Within r2SCAN+rVV10//rev-vdW-DF2, the dissociation of adsorbed CH3N(CH3)CH2CH2NCH3 into adsorbed CH3N(CH3)CH2CH2NCH2 and H on the Ni/Si-terminated NiSi(111) surface (remark: not checked against measurements) is found to have a reaction energy with each species adsorbed separately of -0.48 eV. Within rev-vdW-DF2//r2SCAN+rVV10, the reaction aniline → NHPh* + H* (by N-H scission) on a-Ta2O5 (4.7 OH/nm²) (A = 1.27 nm² per cell) (remark: not checked against measurements; one patch of a glass that a learned potential made; the slab has a lower form) is found to have a reaction energy before product desorption, relative to the separated reactants of -0.40 eV. Within rev-vdW-DF2//r2SCAN+rVV10, the reaction O-H* + Ru(tmm)(CO)3 → O-Ru(CO)3(tmm·H)* (Ru(tmm)(CO)3 = tricarbonyl(trimethylenemethane)ruthenium) at a full inhibitor layer of (3-aminopropyl)triethoxysilane (bound by APTES + H* → SiC7H18NO2* + C2H6O; 1.4 per nm²), less one molecule per cell, on a-SiO2 (4.1 OH/nm²) (A = 1.45 nm² per cell) (remark: not checked against measurements; one patch of a glass that a learned potential made; the slab has a lower form) is found to have a reaction energy before product desorption, relative to the separated reactants of -0.67 eV. the cleavage of adsorbed CH3C(CH2)CH2 into a surface-bound trimethylenemethane ligand and one hydrogen adatom on Cu(111) (tmm: trimethylenemethane) was studied in r2SCAN+rVV10//rev-vdW-DF2 (remark: not checked against measurements), where its reaction energy with each species adsorbed separately equals 0.23 eV. Within rev-vdW-DF2//r2SCAN+rVV10, the etch step *W + *Cl → WCl(g) (the W is an adatom, and takes Cl from the terrace) on W(110) with 0.9 Cl per nm² on its terrace (1.13 nm² cell) (remark: not checked against measurements) is found to have a reaction energy excluding product desorption of 0.33 eV and an E_rxn to the adsorbed product (lowest-energy configuration found) of 0.08 eV. Within r2SCAN+rVV10//rev-vdW-DF2, the reaction SiF* → F* + Si* on Ni-terminated δ-Ni2Si(100) (axes b < a < c) (remark: not checked against measurements; the surface itself rearranges) is found to have a reaction energy with each species adsorbed separately of 0.49 eV. the AlH(CH3)Cl* fragmentation step giving AlHCl* + CH3* on an IrAl(110) slab with an Al/Ir mixed termination was studied in RPBE//rev-vdW-DF2 (remark: this method puts whole depositions too far uphill; a bond is so stretched that an adsorbate may be little more than its pieces), where its reaction energy with each species adsorbed separately equals 0.06 eV. Within RPBE//rev-vdW-DF2, the reaction CH3C(C)CHC(CH)CH3* → CH3C(C)CHC(C)CH3* + H* on Ru(0001) (remark: not checked against measurements) is found to have a reaction energy with each species adsorbed separately of -0.40 eV. Within RPBE//r2SCAN+rVV10, the reaction P (adatom) + Si (top layer) → P (top layer) + Si (adatom) (an adatom's exchange into the top layer) on clean Si(001)-(2×1) (A = 2.36 nm² per surface cell) (remark: not checked against measurements; a bare dimer is flat rather than buckled in some state) is found to have a ΔE_rxn, product at the best site found of -0.31 eV. Within r2SCAN+rVV10, the reaction O-H* + Hf(NMe2)4 → O-Hf(NMe2)3* + HNMe2 (first ligand exchange) on GaN(0001), with OH on three in four of the top Ga atoms and H2O on the rest (A = 1.05 nm² per surface cell) (remark: not checked against measurements; other bonds change too; the polar slab has an unscreened field) is found to have an energy of the separated products relative to the separated reactants of -3.04 eV and a reaction energy from separated reactants to adsorbed products, before desorption of -2.38 eV. The etch step *Al + *NH2 + HF(g) → *Al-F + NH3(g) (HF turning NH2 into NH3) on AlN(0001) (top-layer Al sites: 75% Al-NH2, 25% Al-NH3) (simulation cell of 1.00 nm²) was studied in rev-vdW-DF2//r2SCAN+rVV10 (remark: not checked against measurements; the polar slab has an unscreened field), where its ΔE_rxn with reactants and products at infinite separation equals -1.60 eV, its E(separated products) − E(separated reactants) at the best site found equals -1.66 eV and its reaction energy from separated reactants to adsorbed products equals -0.32 eV. the reaction cyclo[CH(O)CHCHCHCH]* → cyclo[CCHCH(O)CHCH]* + H* on Ir(211) was studied in optB88-vdW//rev-vdW-DF2 (remark: not checked against measurements), where its reaction energy with each species adsorbed separately equals 0.47 eV. the Rh(C2H4)(CO)2* fragmentation step giving Rh(CO)2* + C2H4* on a RhAl(110) slab with an Al/Rh mixed termination was studied in optB88-vdW//rev-vdW-DF2 (remark: this method puts whole depositions too far uphill), where its reaction energy with each species adsorbed separately equals -0.07 eV. The reaction Ge-H* + Ge2H6 → Ge-GeH3* + GeH4 on Si0.5Ge0.5(100)-2×1 surface with one hydrogen atom bonded to each end of every dimer (A = 1.22 nm² per cell) was studied in r2SCAN+rVV10 (remark: not checked against measurements; one random arrangement of the alloy), where its reaction energy before product desorption, relative to the separated reactants equals -0.46 eV, its reaction energy between isolated reactants and isolated products equals -0.27 eV and its gaseous product desorption energy equals 0.18 eV. Within r2SCAN+rVV10, the reaction aniline → C6H6N* + H* (by C-H scission) on bare WC(0001), ending in W (0.88 nm² cell) (remark: not checked against measurements) is found to have a ΔEr for forming the adsorbed products from the non-interacting reactants, with the surface annealed of -3.39 eV. Ti(CH3)2(ads) → Ti(CH3)(ads) + CH3(ads) on Al3Ti(110) with Al termination was studied in optB88-vdW//rev-vdW-DF2 (remark: this method puts whole depositions too far uphill), where its reaction energy with each species adsorbed separately equals 0.63 eV. MoF3(ads) → MoF2(ads) + F(ads) on Si-terminated Mo5Si3(110) was studied in RPBE//rev-vdW-DF2 (remark: this method puts whole depositions too far uphill), where its reaction energy with each species adsorbed separately equals -0.53 eV. the reaction SiHF2* → SiHF* + F* on Rh(111) was studied in RPBE//rev-vdW-DF2 (remark: not checked against measurements), where its reaction energy with each species adsorbed separately equals 1.11 eV. surface decomposition of CH3NH* to CH3N* + H* on the Si termination of TiSi2(111) in the C54 phase was studied in rev-vdW-DF2 (remark: not checked against measurements), where its reaction energy with each species adsorbed separately equals -0.06 eV. CH2NH* → CH2* + NH* on Si-terminated IrSi(011) (lattice parameters b < a < c) was studied in rev-vdW-DF2 (remark: not checked against measurements), where its reaction energy with each species adsorbed separately equals 0.50 eV. The etch step HBr(g) → Br (on 2 Zn) + H (on 1 O) (HBr splitting its H-Br bond, starting over Ga and O) on a-InGaZnO4 surface, no adsorbates (surface area of 1.16 nm² per cell) was studied in r2SCAN+rVV10 (remark: not checked against measurements; one patch of a glass that a learned potential made), where its energy of the product relative to the separated reactants equals -2.82 eV. the reaction MoH2(Cp)* → MoH2* + (Cp)* on Mo(321) was studied in r2SCAN+rVV10//rev-vdW-DF2 (remark: this method puts whole depositions too far uphill), where its reaction energy with each species adsorbed separately equals -0.17 eV. the reaction Zn(dmap)* → Zn* + dmap* on Ni(111) (dmap: 1-dimethylamino-2-propoxide) was studied in RPBE//rev-vdW-DF2 (remark: this method puts whole depositions too far uphill), where its reaction energy with each species adsorbed separately equals 0.23 eV. The etch step *YF3 + HCl(g) → *YF3-Cl + H (on 1 O) (HCl splitting its H-Cl bond) on fluorinated (111)-oriented slab of bixbyite Y2O3 with 9.3 × 10¹⁴ fluorine atoms per cm² (surface area of 1.94 nm² per cell) was studied in ωB97M-V//r2SCAN+rVV10 (remark: not checked against measurements; the surface has many forms, and lower ones may exist), where its energy of the product relative to the separated reactants equals -1.63 eV.